HSE06 gives CaY₁₅O₂₄ (space group C2) a calculated band gap of 0.0 eV.
HSE06 gives Gd2TiO5 (space group Pnma) a calculated band gap of 4.8 eV.
HSE06 gives K₂InSi₄O₁₀(OH) (space group P2₁/m) a calculated band gap of 6.0 eV.
r2SCAN gives LaRhPN (space group P4/nmm) a calculated band gap of 0.0 eV.
r2SCAN gives Fe₅Al₄ (space group I4/mmm) a calculated band gap of 0.0 eV.
r²SCAN+rVV10 gives CsAgCeBr₆ (space group P3̄1c) a calculated band gap of 0.7 eV.
HSE06 gives glaserite-type K₃NaMo₂O₈ (space group P3̄m1) a calculated band gap of 6.1 eV.
HSE06 gives SrY3(BO3)4 (space group R32) a calculated band gap of 0.0 eV.
r2SCAN predicts that Cu₂Ga₃Al (space group P4̄m2) has a calculated band gap of 0.0 eV.
HSE06 gives GdVO₃ (space group Pnma) a calculated band gap of 2.3 eV.
HSE06 gives K₃NaU₃S₈ (space group R3̄m) a calculated band gap of 2.3 eV.
r²SCAN+rVV10 gives Ba₂SnGeTe₅ (space group Cmc2₁) a calculated band gap of 0.0 eV.